Calculated properties

Compound; Space group; Case; Theory; Remark; Electron band mass [m0]; experiment
Hf3ZrS8; R-3m; +3.6% uniaxial strain along [1-100]; rev-vdW-DF2; -; 0.45; -
Sr2OPo; P4/nmm; -; mBJ; -; 0.39; -
SiI3F; Pnma; pressure: 4.5 GPa; r²SCAN+SOC; doubtful; 0.74; -
BaCu2TiS4; I222; pressure: 1.5 GPa; PBEsol; -; 0.51; -
8H-SiC; -; ε_biax = -0.8% in the (11-20) plane; WC; -; 0.37; unstrained SiC (phase not stated): electron mass = 0.6 m_e
C6H13ClN2; Cmc21; -; r²SCAN+D4; -; 1.38; -
C17H15NO4; P1; -; rVV10; doubtful: the cell isn't fully relaxed; 5.26; -
ZnHgSSe; P3m1; -4.5% biaxial strain in the (10-10) plane, other dimensions held; HSE06; -; 0.12; -
C11H15AuCl2N2O2; P1; -; r²SCAN+D3(BJ)-ATM; doubtful; 4.52; -
Zn4HgS2Te3; Cm; -; WC; -; 0.08; -
SrCaS2O8; R-3; +0.8% uniaxial strain along [0001]; r2SCAN; -; 0.49; -
CdInAsS; R3m; -; r2SCAN; -; 0.06; -
cristobalite-type GeO2; P41212; ε_biax = +1.6% in the (100) plane; AK13; -; 0.67; -
LuTaSe4; P2/c; -; PBEsol; -; 1.29; -
C4H5BrN2O; P-1; pressure: 1 GPa; rVV10; -; 3.19; -
Pb6SSe3Te2; P3m1; -; LDA; -; 0.12; -